First-principles data

crystal & space group & system & theory & result \\
\hline
Ti$_{2}$GeN & P6$_{3}$/mmc & $\mathrm{V_{Ge}}^{0}$ center, Ge-rich limit & r²SCAN & defect formation energy 1.47 eV \\
PbPo & Fm-3m & - & r²SCAN+rVV10 & formation energy -0.33 eV per atom \\
Ba2AgTe4 & P-4m2 & - & r²SCAN & bulk elastic modulus 37 GPa \\
NiTeO$_{4}$ & P2$_{1}$/c & (100)-oriented surface, on: anion & r²SCAN+U & anion-site hydrogen adsorption energy ΔE$_{ads}$ -0.67 eV \\
cubic TiSrO$_{3}$ & Pm-3m & - & r²SCAN+U & total magnetic moment per atom 0.00 μB per atom \\
Ba5Ga5Pb & P-6m2 & (0001) surface & r²SCAN & adsorption energy of CO calculated with the r²SCAN functional -0.89 eV \\
NiSb$_{2}$O$_{4}$ & P4$_{2}$/mbc & - & HSE06 & calculated smallest direct band-gap energy E$_{g}$,dir 3.13 eV \\
Pb$_{2}$Pd$_{3}$As & Cmc2$_{1}$ & (510)-oriented surface & r²SCAN & surface energy σ 0.75 J m⁻² \\
SnAl$_{2}$Te & I-42d & - & r²SCAN+rVV10 & formation energy -0.14 eV per atom \\
W7Mo24Zn & Fm-3m & (211) surface & r²SCAN & surface energy σ 3.22 J m⁻² \\
Ca$_{4}$As$_{2}$S & I4/mmm & - & HSE06 & total magnetic moment per atom 0.00 μB per atom \\
Ir$_{3}$Ba$_{2}$O$_{8}$ & C2/m & - & r²SCAN & formation energy -1.58 eV per atom \\